Computed values

When a hydroxyl's O at interstitial H (charge +1) in amorphous In-Ga-Zn-O (In:Ga:Zn = 2:1:3) is calculated with HSE06 ΔSCF on r²SCAN geometries (remark: a learned potential made the glass; without the cell's charged background, about 0.2 eV higher per unit of positive charge; some sites include a lasting rearrangement of the glass), the O 1s XPS binding-energy shift from the element's mean in the defect-free film (29-site average) is 1.42 eV, the O 1s chemical shift with respect to the average O 1s binding energy in the defect-free film, lowest of 29 sites is 0.51 eV, the highest of 29 site-resolved oxygen 1s binding-energy shifts, with the oxygen mean in the defect-free film taken as zero is 2.27 eV, the ΔE_B(O 1s) averaged over the 8 sites with a first coordination shell of 2 In and 1 Zn, measured from the mean O value in the film without defects is 1.27 eV, the mean O 1s core-level binding-energy shift over the 3 sites bonded to 3 In (relative to the O mean in the defect-free film) is 1.62 eV and the O 1s BE shift vs. the defect-free film's O mean (average of the 5 sites with 1 In, 1 Ga, and 1 Zn nearest neighbors) is 1.69 eV.